{"compound": "BaCu2(PO4)2", "space_group": "P-1, #2", "method": "r²SCAN", "m_h* (10° from c) [m_0]": 15, "hole mass m_h at 19 degrees from [110] [m_0]": 36}
{"compound": "SrPd2Ga5", "space_group": "Immm, #71", "method": "r²SCAN", "absorptive part of the interband relative permittivity at 3 eV": 8.2, "absorptive part of the interband relative permittivity at 5 eV": 6.2}